Simulation summary

## Zr₂IrRu₃ (space group R3̄m), +1.5% isotropic strain within the (0001) plane
r2SCAN results
lattice strain perpendicular to the (0001) planes: -1.359 %

## K₂MnGeF₆ (space group R3̄), -1% isotropic strain within the (0001) plane
HSE06 results
lattice strain perpendicular to the (0001) planes: 1.195 %

## Hf3S5Te (space group P3m1), +1.2% biaxial strain in the (0001) plane
r2SCAN+D3(BJ) results
lattice strain perpendicular to the (0001) planes: -0.556 %

## NiAs-type MgTe (space group P6₃/mmc), +4.5% isotropic strain within the (0001) plane
HSE06 results
lattice strain perpendicular to the (0001) planes: -2.441 %